{"formula": "orthorhombic MnTe₂", "sg": "Pnnm", "xc": "v2-sregTM", "magnetic moment [Bohr magnetons per atom]": 0.00}
{"formula": "tetragonal SnCuCo", "sg": "I4mm", "case": "at 8 GPa", "xc": "r²SCAN+rVV10", "magnetic moment [Bohr magnetons per atom]": 0.26}